DFT results

Formula	Symmetry	Case	Theory	Remark	Result	observed
WC-type vanadium nitride	-	-	GGA-PBEsol	-	mass density 6.468 g/cc; average distance from each atom to its closest neighbor 2.041 Å; a-axis length 2.710 Å; c 2.621 Å; average nearest-neighbor distance around V (CN = 6) 2.041 Å	VN (Fm-3m): density = 6.1 g/cm³ (300 K)
Ba4H4At3I	I4mm	-	optB88-vdW	-	lowest zone-center optical phonon frequency (negative if imaginary) 49.50 1/cm	-
Ta3W2Mo	Cmmm	-	AM05	-	D(E) averaged from about 0.4 eV below to about 0.4 eV above EF 0.649 states/eV per atom; ΔE_mix vs. Cmmm W5Mo and Cmmm Ta5Mo -107.1 meV per atom	-
LaZnSi3	I-4m2	-	MACE-MPA-0 (machine-learned potential)	without LO-TO splitting	highest-frequency Γ mode without LO–TO splitting 279 1/cm	-
YNbO4	Cmmm	-	GGA-PBEsol	-	electron band mass 0.83 m_0	-
ZnCrF6	R-3	-	GGA-PBEsol	-	average volume per atom 12.2 Å³/atom	-
HfRuAl2	F-43m	-	vdW-DF-cx	-	E_f -0.48 eV per atom	-
Mg2SiGeAs4	I-4	-	DFT-LDA	-	direction-averaged hole mass mh (harmonic mean) 0.203 m_0; arithmetic mean of the Voigt and Reuss shear moduli 27.37 GPa; E_VRH 71.70 GPa; Γ-point frequency of the computational cell's topmost phonon branch 386.1 1/cm; ΔE_mix vs. I-42d MgSiAs2 and I-42d MgGeAs2 -0.414 meV per atom; Poisson's ratio (Hill) 0.310	-
Pb5SnS6	P-3m1	-	HSE	-	computed E_gap 0.62 eV	-
NbGa	Cmcm	-	GGA-PBEsol	-	average volume per atom 16.2 Å³/atom	-
Sc2Se2Te	Immm	+1.5% (100) biaxial strain, out-of-plane dimension fixed	GW (G0W0 from r2SCAN)	-	computed smallest direct gap 2.541 eV	-
Al3BN2P2	P-4m2	-	vdW-DF-C09	-	computed smallest direct gap 0.483 eV	-
SrPbCu2P2	P-3m1	cell parameters taken from SrPbCu2As2	GGA-PBEsol	-	D(E) averaged from about 0.2 eV below to about 0.2 eV above EF 0.209 states/eV per atom	-
MnRh4	I4/m	-	GGA-PBEsol	not the ground state	polycrystalline transverse sound velocity 3.482 km s⁻¹; Debye temperature (elastic) 486.7 K	-
Au2Ag3	Immm	-	HSE	-	D(E) averaged from about 0.2 eV below to about 0.2 eV above EF 0.209 states/eV per atom	-
Hf2LiIn	P4/mmm	-	HISS	-	bulk modulus 92 GPa	-
Ta3Mg	P4/mmm	-	HSE	-	D(E) averaged from about 0.2 eV below to about 0.2 eV above EF 0.633 states/eV per atom; mean carrier speed at the Fermi energy 4.453 10⁵ m/s; arithmetic mean of the Voigt and Reuss shear moduli 65.08 GPa; E_VRH 163.9 GPa; elastic constant C11 202.4 GPa; elastic constant C12 98.99 GPa	-
Ca2HgZnS4	R3m	-	HSE	-	computed E_gap 1.94 eV	-
MgMoN2	P63/mmc	+4.5% biaxial strain in the (10-10) plane, other dimensions held	r²SCAN	-	lowest zone-center optical phonon frequency (negative if imaginary) 94.89 1/cm; average high-frequency dielectric constant 11.65; directionally averaged long-wavelength refractive index 3.413	-
Mg4BiPN6	Cm	-	PET-OMat-S+D3(BJ) (machine-learned potential)	-	average volume per atom 12.6 Å³/atom	-
Mn2InB2	Cmmm	-	r²SCAN	-	mass density 7.938 g/cc; average distance from each atom to its closest neighbor 2.069 Å; a-axis length 2.877 Å; b 12.49 Å; c 2.868 Å; mean Mn-site bond distance (CN = 6) 2.122 Å	-
L12 MnPt3	-	(111) biaxial strain, ε = -1%	SCAN	-	magnetic moment 1.13 μB/atom	unstrained MnPt3 (Cu3Au type, Pm-3m): saturation moment per atom = 1.01 μB (0 K, ordered state)
NaRhS2	P-3m1	-	r2SCAN+D3(BJ)-ATM	without LO-TO splitting	highest-frequency Γ mode without LO–TO splitting 331 1/cm	-
RuAl2	P4/mmm	-	HSE	-	average volume per atom 16.5 Å³/atom	-